1. Ti3C2 in R3m: WC electronic DOS in a window of about ±0.2 eV centered on the Fermi energy 0.457 states/eV per atom
2. InAu in P4/mmm, no. 123, started as P4/mmm: r2SCAN+rVV10 electronic DOS in a window of about ±0.2 eV centered on the Fermi energy 0.263 states/eV per atom, mean Fermi velocity ⟨v_F⟩ 13.03 10⁵ m/s, c11 103.0 GPa, c12 81.89 GPa, c13 79.48 GPa, c33 174.9 GPa